Calculated properties

free-standing (010) slab of antipolar orthorhombic (Pbca) ZrO2 with 6 cation layers, top and bottom surfaces each with 2 O swapped for as many NH per 51 Å², Miller indices of the 10.1 × 5.3 × 5.1 Å cell / one-shot HSE06 on r²SCAN+rVV10 orbitals and geometries (remark: not checked against measurements; the bare film is only metastable; sensitive to the arrangement of H) / ionisation potential shift relative to the clean slab (measured from the bulk valence band maximum, averaged over the two faces) -1.20 eV
initially bare TiN(100), then modified (N replaced by 3 Cl: 2.8 per nm²), recoil ejection of Cl from the surface, kick along the outward normal to the Cl atom, which has 3 Cl-Ti bonds to the surface and lies 1.02 Å below the highest atom, 0.71 nm² cell at 0 K, one trajectory after a recoil of 5.088 eV / r²SCAN molecular dynamics (remark: the fragment may still share charge with the slab where its flight was stopped) / normal translational energy En of Cl at time 9.98 fs 4.54 eV / normal translational energy En of Cl at time 21.4 fs 3.51 eV / normal translational energy En of Cl at time 34.53 fs 2.56 eV / normal translational energy En of Cl at time 47.16 fs 1.94 eV / normal translational energy En of Cl at time 63.93 fs 1.43 eV / normal translational energy En of Cl at time 83.58 fs 1.13 eV
SiBrCl(ads) on the mixed Sc–Si termination of ScSi(010) (unit cell edges c < a < b) / rev-vdW-DF2 (remark: some starts fell apart, so it may be short-lived) / Bader charge on the adsorbate (net) -1.48 e / ΔΦ_ads at an area of 1.16 nm² per adsorbate 0.91 eV / ω_max of the adsorbate (harmonic) 241 cm^-1
gaseous IrH2Cl, name: chlorodihydridoiridium / binary-encounter-Bethe (BEB) theory on G0W0 levels//ωB97X-D3(BJ) (remark: not checked against measurements) / ionization rate constant Kiz for Maxwellian electrons at Te = 2 eV 4.7e-16 m³/s / ionization rate constant Kiz for Maxwellian electrons at Te = 3 eV 3.4e-15 m³/s / ionization rate constant Kiz for Maxwellian electrons at Te = 5 eV 2e-14 m³/s / ionization rate constant Kiz for Maxwellian electrons at Te = 10 eV 9.2e-14 m³/s